With r2SCAN+rVV10, we obtain for Cu4Ni3 (C2/m, No. 12) a net spin moment of 0.18 μB/atom.
With PBEsol, we obtain for CuPdTiHf (110) (P4mm, No. 99) (6.8 Å thick layer) a D(E) averaged from about 0.2 eV below to about 0.2 eV above E_F of 0.832 states/eV per atom.
Calculations on Rh4Cr3 (C2/m, No. 12) with MS-PBEl yield a calculated band gap of 0.00 eV.
Calculations on Mo3BaTe3 (P63/m, No. 176) with r2SCAN+D3(BJ) yield a D(E) averaged from about 0.4 eV below to about 0.4 eV above E_F of 0.501 states/eV per atom.